First-principles data

gas-phase dissociative ionization e⁻ + HfCl2(NEtMe) → HfCl(NEtMe) + Cl⁺ + 2 e⁻; PBE0-D3(BJ)//ωB97X-D3(BJ) (remark: not checked against measurements; the spin-orbit correction may lower a closed shell slightly too much); thermochemical threshold energy at 0 K: 18.22 eV
gas-phase dissociative ionization e⁻ + MoMeF2 → MoF2⁺ + CH3 + 2 e⁻; r2SCAN-D4//ωB97X-D3(BJ) (remark: not checked against measurements); thermochemical threshold energy at 0 K: 11.40 eV
the gas-phase dissociative ionization e⁻ + SiHBrI → SiHI⁺ + Br + 2 e⁻; ωB97M-V//ωB97X-D3(BJ) (remark: not checked against measurements); thermochemical threshold energy at 0 K: 11.28 eV
the gas-phase ion-pair formation e⁻ + SnH2Br2 → SnH2Br⁺ + Br⁻ + e⁻; PBE0-D3(BJ)//ωB97X-D3(BJ) (remark: not checked against measurements); thermochemical threshold energy at 0 K: 7.77 eV
the gas-phase dissociative ionization e⁻ + PH(SiH3) → PH + SiH3⁺ + 2 e⁻; CCSD(T)//ωB97X-D3(BJ) (remark: not checked against measurements); thermochemical threshold energy at 0 K: 10.86 eV
dissociative electron capture by gaseous YOF to give YF⁻ and atomic oxygen; PBE0-D3(BJ)//ωB97X-D3(BJ) (remark: not checked against measurements); thermochemical threshold energy at 0 K: 5.78 eV
gas-phase ion-pair dissociation e⁻ + PtCl3 → PtCl2⁺ + Cl⁻ + e⁻; B2GP-PLYP-D3(BJ)//ωB97X-D3(BJ) (remark: not checked against measurements); thermochemical threshold energy at 0 K: 8.82 eV
gas-phase dissociative electron attachment e⁻ + Ru(EtCp)(dmpd) → Ru(EtCp)⁻ + dmpd, dmpd: 2,4-dimethylpentadienyl; ωB97M-V//ωB97X-D3(BJ) (remark: not checked against measurements; a ground state's spin is unsure); thermochemical threshold energy at 0 K: 4.78 eV